Computed values

Ta2NbSiC4 (P3m1) was studied in OFR2, where its formation energy equals 0.0 eV/atom. Within PBEsol, Bi2SnIn2 (C2/m, No. 12) (remark: doubtful) is found to have a formation energy of 0.0 eV/atom. IrTi5 (P4/mmm, No. 123) was studied in PBEsol, where its formation energy equals -0.3 eV/atom. Mg2Zn3O5 (R3m) was studied in LDA, where its formation energy equals -2.1 eV/atom. Within PBEsol, Mg2Sr3BaSb4 (Cm, No. 8) is found to have a formation energy of -0.9 eV/atom. LiYSe2 (I41/amd) was studied in r²SCAN, where its formation energy equals -2.0 eV/atom. Ag2CdSnS4 (Pm) was studied in r2SCAN+rVV10, where its formation energy equals -0.4 eV/atom. As measured, Ag2CdSnS4 (phase not stated) has a formation enthalpy of -383.3 kJ/mol (298 K). Within PBEsol, Mg4PbTe3Se2 (C2/m, No. 12) is found to have a formation energy of -0.9 eV/atom. Within LDA, Hf3TeSe (Cmcm) (remark: doubtful: it includes the strain energy of another functional's geometry) is found to have a formation energy of -0.8 eV/atom. TaBa2ScO6 (Amm2, No. 38) was studied in LDA (remark: doubtful: it includes the strain energy of another functional's geometry), where its formation energy equals -3.7 eV/atom. Within r2SCAN+SOC, Ga5N2As2Sb (R3m, No. 160) (remark: doubtful: it includes the strain energy of another functional's geometry) is found to have a formation energy of -0.1 eV/atom. Within SG4, InPtAu2 (I4/mmm, No. 139) is found to have a formation energy of -0.2 eV/atom. Zn2GeTe4 (I-42m, No. 121) was studied in PBEsol+D3(BJ) (remark: doubtful: it includes the strain energy of another functional's geometry), where its formation energy equals -0.1 eV/atom. Within optB88-vdW, CdSc3N (Pm-3m) is found to have a formation energy of -1.1 eV/atom. Within SevenNet-0+D3(BJ) (machine-learned potential), CdBa2F6 (P-3m1, No. 164) is found to have a formation energy of -3.3 eV/atom. Within rVV10, SnPdSe3 (C2/m, No. 12) is found to have a formation energy of -0.3 eV/atom. Within SevenNet-0 (machine-learned potential), AlGa2La4 (R-3m, No. 166) is found to have a formation energy of -0.4 eV/atom. Ga2AlB2P5 (Imm2, No. 44) was studied in r²SCAN, where its formation energy equals -0.4 eV/atom. Within HSE06, Ga4In2P3Sb3 (P3m1, No. 156) is found to have a formation energy of -0.3 eV/atom. Within WC, CdGa4P4Se (R3m) (remark: doubtful: it includes the strain energy of another functional's geometry) is found to have a formation energy of -0.4 eV/atom. Pb2SrSe3 (P-3m1, No. 164) was studied in AM05, where its formation energy equals -1.1 eV/atom. CuIrZr4 (Cmmm, No. 65) was studied in MACE-MPA-0 (machine-learned potential), where its formation energy equals -0.4 eV/atom. Within PBEsol, Ga2MoTi3 (P4/mmm, No. 123) is found to have a formation energy of -0.4 eV/atom. GaAuSe2 (P42/m, No. 84) was studied in PBEsol, where its formation energy equals -0.3 eV/atom.